Calculated properties

- PtPd2NiGe4 in Pm, (001) plane strained biaxially by +1%, remaining dimensions unchanged: AM05 average DOS within approximately ±0.2 eV of the Fermi level 0.323 states/eV per atom
- Co3RuSiGe in Pm: SevenNet-0 (machine-learned potential) compression modulus 187 GPa
- InGa3Se3S in P3m1, -1.6% (0001) biaxial strain: PBE+D3(BJ) lattice constant a 3.727 angstrom, lattice constant c 16.14 angstrom, volumetric mass density 5.071 g cm⁻³, mean NN distance 2.476 angstrom, shortest S–neighbor distance in the first coordination shell 2.385 angstrom, maximum first-shell bond length around sulfur 2.385 angstrom
- Sr3SO6 in Cmcm, at 2 gigapascals: DFT-LDA electron effective mass m* 0.52 m0